First-principles data

According to LAK on r²SCAN geometries, 1.3×10²¹ cm⁻³ Cd-doped SiC (polytype 4H, P63mc, Si-site dopant fraction 2.78%) (periodic array of neutral dopants, site beside 4 C (hexagonal), at the undoped r2SCAN lattice, site symmetry 3m, no spin-orbit coupling) (remark: not checked against measurements; another form is close in energy, and other methods may prefer it; the valence band edge is ill-defined) has a computed mean energy of the second-lowest minority-spin impurity band in the gap above the valence band edge of 0.69 eV, a computed energy of the bottom of the second-lowest minority-spin in-gap impurity band above the valence-band maximum of 0.56 eV, a computed upper band edge of the second-lowest minority-spin defect band in the gap, relative to the valence band top of 1.12 eV, a fractional occupancy of the second-lowest impurity band in the band gap, minority spin of 3 %, a Cd-projected weight of the second-lowest minority-spin IB in the gap of 20 % and a weight of the second-lowest minority-spin in-gap impurity band on the atoms neighboring Cd of 41 %.

According to r2SCAN meta-GGA, heavily C-doped InAlP2 (P-4m2) with 3.12% substitution on the In sublattice (3.4×10²⁰ cm⁻³) (ordered alloy, periodic array of neutral dopants, at the undoped r2SCAN lattice, site symmetry m, no spin-orbit coupling) (remark: not checked against measurements; another form is close in energy, and other methods may prefer it) has a computed mean energy of the second-lowest minority-spin impurity band in the gap above the valence band edge of 1.87 eV, a computed energy of the bottom of the second-lowest minority-spin in-gap impurity band above the valence-band maximum of 1.60 eV, a computed upper band edge of the second-lowest minority-spin defect band in the gap, relative to the valence band top of 2.06 eV, a fractional occupancy of the second-lowest impurity band in the band gap, minority spin of 0.0 %, a C-projected weight of the second-lowest minority-spin IB in the gap of 12 % and a weight of the second-lowest minority-spin in-gap impurity band on the atoms neighboring C of 21 %.

At the LAK on r²SCAN geometries level, magnesium-doped 4H-SiC (P6_3mc) with [Mg_C] = 7.6×10²⁰ cm⁻³ (1.56% of that sublattice) (periodic array of neutral dopants, site beside 4 Si (hexagonal), at the undoped r2SCAN lattice, site symmetry m, no spin-orbit coupling) (remark: not checked against measurements; another form is close in energy, and other methods may prefer it) shows a computed mean energy of the second-lowest minority-spin impurity band in the gap above the valence band edge of 2.47 eV, a computed energy of the bottom of the second-lowest minority-spin in-gap impurity band above the valence-band maximum of 2.40 eV, a computed upper band edge of the second-lowest minority-spin defect band in the gap, relative to the valence band top of 2.51 eV, a fractional occupancy of the second-lowest impurity band in the band gap, minority spin of 0.0 %, a Mg-projected weight of the second-lowest minority-spin IB in the gap of 8 % and a weight of the second-lowest minority-spin in-gap impurity band on the atoms neighboring Mg of 43 %.

According to r2SCAN meta-GGA, 3C-SiC (F-43m) with Zn on 1.56% of the Si sites (7.6×10²⁰ cm⁻³) (periodic array of neutral dopants, at the undoped r2SCAN lattice, no spin-orbit coupling) (remark: not checked against measurements; the valence band edge is ill-defined) has a computed mean energy of the second-lowest minority-spin impurity band in the gap above the valence band edge of 0.49 eV, a computed energy of the bottom of the second-lowest minority-spin in-gap impurity band above the valence-band maximum of 0.39 eV, a computed upper band edge of the second-lowest minority-spin defect band in the gap, relative to the valence band top of 0.58 eV, a fractional occupancy of the second-lowest impurity band in the band gap, minority spin of 4 %, a Zn-projected weight of the second-lowest minority-spin IB in the gap of 15 % and a weight of the second-lowest minority-spin in-gap impurity band on the atoms neighboring Zn of 37 %.

At the TASK on r²SCAN geometries level, AlN (space group P63mc) doped with 1.3×10²¹ cm⁻³ C (2.78% of the Al sublattice) (periodic array of neutral dopants, at the undoped r2SCAN lattice, site symmetry m, no spin-orbit coupling) (remark: not checked against measurements) shows a computed mean energy of the second-lowest minority-spin impurity band in the gap above the valence band edge of 5.44 eV, a computed energy of the bottom of the second-lowest minority-spin in-gap impurity band above the valence-band maximum of 5.33 eV, a computed upper band edge of the second-lowest minority-spin defect band in the gap, relative to the valence band top of 5.50 eV, a fractional occupancy of the second-lowest impurity band in the band gap, minority spin of 0.0 %, a C-projected weight of the second-lowest minority-spin IB in the gap of 49 % and a weight of the second-lowest minority-spin in-gap impurity band on the atoms neighboring C of 13 %.